Y2Zr6N7 (Fm-3m), spin-orbit: if heavy
functional: linear response in r2SCAN
r2SCAN electron-phonon coupling constant λ including any spin-orbit correction: 0.55

C5A3 (Ca₅Al₆O₁₄)
functional: r2SCAN
D_calc: 3.06 g/cc
ΔE vs. competing phases: 0 meV/atom
cohesive energy: 6.18 eV per atom
experiment: density 3067 kg/m³ (X-ray density)

CsNaSnF6 (Pbcn)
functional: r2SCAN, harmonic
highest frequency in the r²SCAN phonon dispersion: 595 cm⁻¹
ω_min at cell-doubling q-points (r2SCAN, negative if imaginary): 18 cm⁻¹
first phonon band gap edge ratio from r2SCAN (upper/lower, 1 when there is no gap): 1.24
one-dimensional root-mean-square displacement of tin at 0 K from r2SCAN: 0.0387 Å
Sn phonon band center from r2SCAN: 217 cm⁻¹
r²SCAN average force constant of tin: 584 N/m

Mg₃Si(BO₃)₂(CO₃)₂ (No. 148)
functional: r2SCAN+rVV10
D_calc: 3.26 g/cc
ΔE vs. competing phases: 26 meV/atom
cohesive energy: 6.16 eV per atom

Ba₂TbInSe₅ (No. 36)
functional: r2SCAN+rVV10
G: 23 GPa
modulus of elasticity: 58 GPa

MgGaAl₂ (No. 123)
functional: r2SCAN+rVV10
bulk modulus B0: 69 GPa

Tl₄PdI₆ (No. 128), (112) face
functional: r2SCAN+rVV10
surface energy σ: 0.2 J/m²

Nb₃Au (No. 221)
functional: r2SCAN
D_calc: 11.17 g/cc
ΔE vs. competing phases: 105 meV/atom
cohesive energy: 5.71 eV per atom
electronic density of states at the Fermi level N(EF): 1.31 per eV per atom

In₂Ti₂O₇ (No. 227)
functional: HSE06
remark: without LO-TO splitting
maximum zone-center phonon frequency (no LO-TO splitting): 827 cm⁻¹

Ti₅Al₈B₂₆ (No. 191)
functional: r2SCAN
mean atomic volume: 8 A^3/atom

Mg₂SnS₄ (No. 65)
functional: r2SCAN+rVV10
E_f: -1.2 eV per atom

Zn₃Si₂As₆H₄ (No. 122)
functional: r2SCANh
total (electronic + ionic) dielectric constant: 10

MgAlAsSe (No. 25)
functional: HSE06
E_f: -1.0 eV per atom

MgHf₂N₃ (No. 71), (001) face
functional: r2SCAN
surface energy σ: 1.5 J/m²

PtIr₂OsP₄Te₄ (No. 1)
functional: HSE06
mean atomic volume: 18 A^3/atom

Mg7Sn2Sb2 (R-3m)
functional: r2SCAN+rVV10
magnetization M: 0.0 μB per atom

MoON (No. 109)
functional: r2SCAN
vF (rms): 5.09 10⁵ m/s
plasma frequency along the a axis: 5.08 eV
ωp (E ∥ b): 5.08 eV
Drude plasma frequency for E ∥ c: 2.42 eV

Ge2Si2IBr (P2/m)
functional: HSE06
calculated VBM–CBM gap: 1.4 eV

Nb₂Co₂InBi (No. 122), temperature: 900, bands: hse06, carriers: electrons, doping: 19
functional: strained cells' stresses (r2SCAN+rVV10)
longitudinal (P-wave) modulus fed into AMSET: 260 GPa

Pd₂PtCdIn₂ (No. 26)
functional: PBEsol
bulk modulus B0: 146 GPa

ZrSeS (No. 156)
functional: G₀W₀@r2SCAN, with spin-orbit coupling where it matters, at 300 K
G0W0 electron density-of-states effective mass: 2.09 mₑ

β-V₂O₅
functional: HSE06
calculated VBM–CBM gap: 2.9 eV
experiment: V2O5 (phase not stated): optical gap 2.2 eV (undoped)

ZnIr₂Se₄ (No. 227), (111) face, another cut
functional: r2SCAN+rVV10
remark: may be polar
surface energy σ: 1.2 J/m²

YZn₃ (No. 62)
functional: r2SCAN
intrinsic resistivity at 300 K: 37 micro-ohm cm

Pt₄InBi₃ (No. 187)
functional: r2SCAN
G: 36 GPa
modulus of elasticity: 98 GPa

Cs3CuSiTe4 (Cm)
functional: r2SCAN
G: 6 GPa
modulus of elasticity: 16 GPa

Ba4PbBi2SbO12 (R-3)
functional: r2SCAN, from the optical spectrum
plasma frequency ωp of the free electrons: 2.18 eV

Ta5GaSn2 (I4/mcm)
functional: r2SCAN
E_f: -0.1 eV per atom

Zn4In3AlP4Te4 (R3m), (10-14) surface
functional: r2SCAN
surface energy σ: 0.5 J/m²

TiTa₂O₆ (No. 136)
functional: HSE06, on the structure from r2SCAN+U, of the electrons alone, at long wavelengths
index of refraction: 2.875
double refraction: 0.767

Zn₂BeSe₂Br₂ (No. 115)
functional: HSE06
calculated VBM–CBM gap: 3.6 eV

BeB₁₀C₄ (No. 5)
functional: r2SCAN+rVV10
D_calc: 2.60 g/cc
ΔE vs. competing phases: 137 meV/atom
cohesive energy: 6.53 eV per atom